Simulation summary

K5AuO2S (P4/mmm) was studied in HSE03+SOC, where its bulk modulus B equals 27 GPa. Within DFT (PBEsol), FeCo2Pt (P4/mmm) is found to have a bulk modulus B of 226 GPa. CdHfN2 (I-42d) was studied in MACE-MPA-0+D3(BJ) (machine-learned potential), where its bulk modulus B equals 127 GPa. CeCoIrGe2 (I-4m2) was studied in PET-OMat-S (machine-learned potential), where its bulk modulus B equals 126 GPa.